Computed values

Ti<sub>2</sub>Nb<sub>3</sub>CrN<sub>6</sub> (P3m1) (-1% uniaxial strain along [11-20]) was studied in WC, where its magnetization M equals 0.18 Bohr magnetons per atom.

Within PBE+U, CsBaFeO<sub>3</sub> (Cmce) is found to have a magnetization M of 0.00 Bohr magnetons per atom.